- CaGe4O9 in C2, monoclinic, holes: HSE06+SOC (remark: The holes are so heavy that they may hop rather than move in bands, which the calculation assumes) Seebeck coefficient at 300 K (doping 1e+18 per cm³) 802 μV/K, Seebeck coefficient at 300 K (doping 1e+19 per cm³) 604 μV/K, Seebeck coefficient at 300 K (doping 1e+20 per cm³) 405 μV/K, Seebeck coefficient at 300 K (doping 1e+21 per cm³) 207 μV/K
- Mg4TiN4 in P-1, triclinic, holes: HSE06+SOC Seebeck coefficient at 300 K (doping 1e+18 per cm³) 717 μV/K, Seebeck coefficient at 300 K (doping 1e+19 per cm³) 518 μV/K, Seebeck coefficient at 300 K (doping 1e+20 per cm³) 322 μV/K, Seebeck coefficient at 300 K (doping 1e+21 per cm³) 136 μV/K
- Bi2TiO5 in Pnma, orthorhombic, holes: HSE06+SOC Seebeck coefficient at 300 K (doping 1e+18 per cm³) 653 μV/K, Seebeck coefficient at 300 K (doping 1e+19 per cm³) 454 μV/K, Seebeck coefficient at 300 K (doping 1e+20 per cm³) 257 μV/K, Seebeck coefficient at 300 K (doping 1e+21 per cm³) 86 μV/K
- TiP2S6 in Fdd2, orthorhombic, conduction electrons: HSE06+SOC Seebeck coefficient at 300 K (doping 1e+18 per cm³) -692 μV/K, Seebeck coefficient at 300 K (doping 1e+19 per cm³) -494 μV/K, Seebeck coefficient at 300 K (doping 1e+20 per cm³) -299 μV/K, Seebeck coefficient at 300 K (doping 1e+21 per cm³) -115 μV/K
- YScF6 in Fm-3m, cubic, holes: r2SCAN+SOC Seebeck coefficient at 300 K (doping 1e+18 per cm³) 828 μV/K, Seebeck coefficient at 300 K (doping 1e+19 per cm³) 630 μV/K, Seebeck coefficient at 300 K (doping 1e+20 per cm³) 432 μV/K, Seebeck coefficient at 300 K (doping 1e+21 per cm³) 234 μV/K
- Mo2Se3S in P3m1, trigonal, holes: r2SCAN+SOC (remark: The undoped crystal's own electrons and holes change the coefficient by 10 μV/K or more up to 10¹⁹ per cm³ at 900 K, and the second set's often at heavier doping and lower temperature too. Those values hang on the gap, and on giving electrons and holes the same relaxation time. r2SCAN usually makes a gap too narrow. HSE06 gives these bands a gap of 1.19 eV) Seebeck coefficient at 300 K (doping 1e+18 per cm³) 485 μV/K, Seebeck coefficient at 300 K (doping 1e+19 per cm³) 289 μV/K, Seebeck coefficient at 300 K (doping 1e+20 per cm³) 115 μV/K, Seebeck coefficient at 300 K (doping 1e+21 per cm³) 37 μV/K
- Ta2Rh2GaSb in I-42d, tetragonal, holes: r2SCAN+SOC (remark: The undoped crystal's own electrons and holes change the coefficient by 10 μV/K or more up to 10¹⁹ per cm³ at 900 K, and the second set's often at heavier doping and lower temperature too. Those values, of which some even have their sign reversed, hang on the gap, and on giving electrons and holes the same relaxation time. HSE06 gives these bands a gap of 1.27 eV) Seebeck coefficient at 300 K (doping 1e+18 per cm³) 505 μV/K, Seebeck coefficient at 300 K (doping 1e+19 per cm³) 311 μV/K, Seebeck coefficient at 300 K (doping 1e+20 per cm³) 147 μV/K, Seebeck coefficient at 300 K (doping 1e+21 per cm³) 90 μV/K
- InS in R-3m, electrons: r2SCAN+SOC Seebeck coefficient at 300 K (doping 1e+18 per cm³) -277 μV/K, Seebeck coefficient at 300 K (doping 1e+19 per cm³) -109 μV/K, Seebeck coefficient at 300 K (doping 1e+20 per cm³) -29 μV/K
- Y3NTe3 in P21/c, monoclinic, holes: r2SCAN+SOC Seebeck coefficient at 300 K (doping 1e+18 per cm³) 387 μV/K, Seebeck coefficient at 300 K (doping 1e+19 per cm³) 200 μV/K, Seebeck coefficient at 300 K (doping 1e+20 per cm³) 67 μV/K, Seebeck coefficient at 300 K (doping 1e+21 per cm³) 30 μV/K
- Ca3SiO in Pnma, orthorhombic, conduction electrons: r2SCAN+SOC (remark: The undoped crystal's own electrons and holes change the coefficient by 10 μV/K or more up to 10¹⁸ per cm³ at 600 K and up to 10¹⁹ at 900 K, and the second set's often at heavier doping and lower temperature too. Those values, of which some even have their sign reversed, hang on the gap, and on giving electrons and holes the same relaxation time. r2SCAN usually makes a gap too narrow. HSE06 gives these bands a gap of 0.62 eV) Seebeck coefficient at 300 K (doping 1e+18 per cm³) -349 μV/K, Seebeck coefficient at 300 K (doping 1e+19 per cm³) -168 μV/K, Seebeck coefficient at 300 K (doping 1e+20 per cm³) -58 μV/K
- Mo3Te2Se2S2 in P3m1, trigonal, holes: r2SCAN+SOC (remark: The undoped crystal's own electrons and holes change the coefficient by 10 μV/K or more up to 10²⁰ per cm³ at 300 K, up to 10²¹ at 600 K and up to 10²¹ at 900 K, and the second set's often at heavier doping and lower temperature too. Those values hang on the overlap, and on giving electrons and holes the same relaxation time. r2SCAN can close a real gap. HSE06 gives these bands no gap) Seebeck coefficient at 300 K (doping 1e+18 per cm³) 24 μV/K, Seebeck coefficient at 300 K (doping 1e+19 per cm³) 27 μV/K, Seebeck coefficient at 300 K (doping 1e+20 per cm³) 48 μV/K, Seebeck coefficient at 300 K (doping 1e+21 per cm³) 28 μV/K
- ZrTi2Pt4Sb4 in I-42m, tetragonal, holes: HSE06+SOC Seebeck coefficient at 300 K (doping 1e+18 per cm³) 600 μV/K, Seebeck coefficient at 300 K (doping 1e+19 per cm³) 403 μV/K, Seebeck coefficient at 300 K (doping 1e+20 per cm³) 218 μV/K, Seebeck coefficient at 300 K (doping 1e+21 per cm³) 89 μV/K